PBE+U predicts that trigonal Mo4Cr2InO17 (molybdenum chromium indium oxide) (P-3m1) has a magnetization M of 0.12 μ_B/atom.